First-principles data

| crystal | space group | method | remark | energy of mixing from In4BP5 and Al4BP5 in the Cm structure [meV/atom] |
|---|---|---|---|---|
| monoclinic AlIn₃BP₅ | Cm | vdW-DF-C09 | doubtful: the cell and its end members may not have kept one structure | 3.367 |